Computed values

zinc-blende aluminum phosphide, H incorporated on the P sublattice, neutral, H relaxed off the site, like an interstitial beside a vacancy; DFT-r2SCAN; displacement of H from the lattice site 1.34 Å
3C-SiC (space group F-43m), H on C's site, neutral, 1 unpaired electron, H relaxed off the site; DFT-r2SCAN; displacement of H from the lattice site 0.95 Å
cubic boron nitride, H incorporated on the N sublattice, charge +2; DFT-r2SCAN; displacement of H from the lattice site 0.23 Å
monoclinic zirconium dioxide (space group P2_1/c), H incorporated on the O sublattice, threefold O site, charge +1; DFT-r2SCAN; displacement of H from the lattice site 0.06 Å
diamond (carbon), substitutional H impurity, neutral, 1 unpaired electron, H relaxed off the site; DFT-r2SCAN; displacement of H from the lattice site 0.58 Å